DFT results

## anti-ThCr2Si2-type Gd2BiO2(001) contact to monoclinic ZrSe3(001)
r²SCAN+rVV10 with HSE06 band edges results
remark: this method failed a lab check: a barrier's change between two metals on one substrate; 4f levels left out
electron barrier: 0.01 eV
hole barrier: 0.93 eV